Calculated properties

compound & space group & functional & result \\
\hline
InFe2La2 & Immm & r²SCAN & shear modulus G 25.7 GPa; E 67.0 GPa; Poisson ratio (ν) 0.30; crystallographic density D_x 6.91 g/cm^3; modulus of hydrostatic compression 55.7 GPa; A_U 0.43 \\
Ta2Na2SeS3 & P3m1 & r²SCAN & mean atomic volume 18 Å³ per atom \\
CrGeON & Pmc21 & r²SCAN & electron occupation of the 2p subshell per oxygen atom 5.0; occupied O 2p band center relative to the valence band maximum -4.53 eV; electron occupation of the 2p subshell per nitrogen atom 4.4; occupied N 2p band center relative to the valence band maximum -4.45 eV \\
Pt2MnNb & P4/mmm & r²SCAN & ⟨V_Bader⟩(Nb) 12.9 Å3; ⟨V_Bader⟩(Mn) 10.8 Å3; ⟨V_Bader⟩(Pt) 18.6 Å3 \\
Al2Ni4ZrHf & P-6m2 & r²SCAN & K_0 165 GPa \\
Pd2HgRbF8 & P-1 & HSE & calculated direct band gap 0.66 eV \\
NaCaAlF6·H2O & P21/c & HSE & calculated energy gap 9.1 eV \\
AgC2N5 & P21/c & r²SCAN & ⟨V_Bader⟩(Ag) 20.8 Å3; ⟨V_Bader⟩(C) 8.0 Å3; ⟨V_Bader⟩(N) 13.3 Å3 \\